First-principles data

MnP-type NiSi (Pnma, orthorhombic) (c > a > b) was studied in r²SCAN + Boltzmann transport with electron-phonon scattering (remark: this method missed its lab check), where its electron-phonon resistivity at 295 K along [100] equals 8.66 μΩ cm, its electrical resistivity due to phonon scattering at 295 K, current along b equals 9.55 μΩ cm, its c-axis phonon-limited resistivity at 295 K equals 9.25 μΩ cm, its 295 K lattice-scattering resistivity ρ_ph (harmonic mean over the three principal axes) equals 9.14 μΩ cm and its electron mean free path at 295 K, ρλ/ρ_ph equals 13.9 nm.
Within r²SCAN + Boltzmann transport, B2 ScAg (remark: this method missed its lab check) is found to have a phonon contribution to the electrical resistivity at 295 K of 19.2 μΩ cm, a phonon contribution to the electrical resistivity at 373 K of 24.4 μΩ cm and a phonon contribution to the electrical resistivity at 673 K of 44.2 μΩ cm.